Simulation summary

* Si (Fd-3m, No. 227), ordered alloy formed by replacing 1 out of every 16 Si atoms with Sn, neutral Si$_{15}$Sn supercell, space group F-43m, uniaxial tension along [111], all other stress components relaxed: r²SCAN volume change (at 1% tensile strain) 0.7 %, volume change (at 2.5% tensile strain) 1.7 %, volume change (at 5% tensile strain) 3.5 %, volume change (at 7.5% tensile strain) 5.3 %, volume change (at 10% tensile strain) 7.2 %, volume change (at 12.5% tensile strain) 9.2 %
* NTa (Fm-3m, No. 225), [111] tensile deformation with full transverse and shear relaxation: r²SCAN (remark: in r2SCAN the structure is unstable, or nearly so, even before it's strained) volume change (at 15% tensile strain) 2.5 %, volume change (at 17.5% tensile strain) 3.4 %, volume change (at 20% tensile strain) 4.5 %, volume change (at 22.5% tensile strain) 5.8 %, volume change (at 25% tensile strain) 7.3 %, volume change (at 27.5% tensile strain) 8.9 %
* AlNi (Pm-3m, No. 221), pure shear stress on the (112) plane in the [-1-11] direction: r²SCAN volume change (at 1.4% shear strain) 0.0 %, volume change (at 3.5% shear strain) 0.1 %, volume change (at 7% shear strain) 0.2 %, volume change (at 10.5% shear strain) 0.3 %, volume change (at 14% shear strain) 0.5 %, volume change (at 17.5% shear strain) 0.6 %
* NiSi (Pnma, No. 62), structure type MnP, b < a < c, biaxial tension with ε$_{xx}$ = ε$_{yy}$ and σ$_{zz}$ = 0, z ⊥ (100): r²SCAN volume change (at 7% biaxial strain) 7.8 %, volume change (at 7.2% biaxial strain) 8.0 %, volume change (at 7.5% biaxial strain) 7.9 %, volume change (at 8% biaxial strain) 8.3 %
* Ge (Fd-3m, No. 227), [100] tensile deformation with full transverse and shear relaxation: r²SCAN volume change (at 1% tensile strain) 0.5 %, volume change (at 2.5% tensile strain) 1.3 %, volume change (at 5% tensile strain) 2.6 %, volume change (at 7.5% tensile strain) 4.2 %, volume change (at 10% tensile strain) 5.8 %, volume change (at 12.5% tensile strain) 7.5 %
* Mo (Im-3m), in shear on (112) along [11-1], other stresses relaxed: r²SCAN volume change (at 1.4% shear strain) 0.0 %, volume change (at 3.5% shear strain) 0.1 %, volume change (at 7% shear strain) 0.2 %, volume change (at 10.5% shear strain) 0.5 %, volume change (at 14% shear strain) 0.9 %, volume change (at 17.5% shear strain) 1.3 %
* AlN (P6$_3$mc, No. 186), ordered alloy formed by replacing 1 out of every 8 Al atoms with Sn, wurtzite, charge-neutral Al$_7$SnN$_8$ supercell, space group P3m1, uniaxial tension along [0001], other stress components relaxed: r²SCAN (remark: run without spin, though a magnetic state lies lower at the highest stress) volume change (at 1% tensile strain) 0.5 %, volume change (at 2.5% tensile strain) 1.4 %, volume change (at 5% tensile strain) 3.0 %, volume change (at 7.5% tensile strain) 4.8 %, volume change (at 10% tensile strain) 6.8 %, volume change (at 11.2% tensile strain) 7.8 %
* GaN (P63mc), ordered alloy with Si on 1 of 8 N sites, wurtzite structure, neutral Ga8N7Si cell of symmetry P3m1, in tension along [0001], other stresses relaxed: r²SCAN volume change (at 1% tensile strain) 0.6 %, volume change (at 2.5% tensile strain) 1.5 %, volume change (at 5% tensile strain) 3.1 %, volume change (at 7.5% tensile strain) 4.9 %, volume change (at 8.8% tensile strain) 5.9 %, volume change (at 9.6% tensile strain) 6.5 %
* Al$_2$O$_3$ (R-3c, No. 167), corundum phase, [0001] compression, transverse and shear stresses relaxed: r²SCAN (remark: past the first instability in r2SCAN) volume change (at 24% compressive strain) -12.7 %, volume change (at 26% compressive strain) -13.6 %, volume change (at 28% compressive strain) -14.5 %, volume change (at 30% compressive strain) -15.6 %
* N$_4$Si$_3$ (P6$_3$/m, No. 176), β-Si$_3$N$_4$ prototype, uniaxial strain ε$_{zz}$ with z ⊥ (10-10), ε$_{xx}$ = ε$_{yy}$ = ε$_{xy}$ = 0: r²SCAN volume change (at 18% tensile strain) 18.0 %, volume change (at 19.5% tensile strain) 19.5 %, volume change (at 20.2% tensile strain) 20.2 %, volume change (at 21% tensile strain) 21.0 %, volume change (at 21.8% tensile strain) 21.7 %, volume change (at 22.5% tensile strain) 22.5 %
* GaAs (F-43m), ordered alloy with Sb on 1 of 4 As sites, neutral Ga4As3Sb cell of symmetry P-43m, in shear on (111) along [11-2], other stresses relaxed: r²SCAN volume change (at 21% shear strain) -0.8 %, volume change (at 24.5% shear strain) -1.2 %, volume change (at 28% shear strain) -1.7 %, volume change (at 31.5% shear strain) -2.4 %, volume change (at 35% shear strain) -3.2 %, volume change (at 38.5% shear strain) -4.0 %
* NTi (Fm-3m, No. 225), constant hydrostatic P = 4 GPa, tension ∥ [100], other σ$_{ij}$ relaxed, σ and ε referenced to the state under P alone: r²SCAN volume change (at 1% tensile strain) 0.7 %, volume change (at 2.5% tensile strain) 1.7 %, volume change (at 5% tensile strain) 3.3 %, volume change (at 7.5% tensile strain) 5.1 %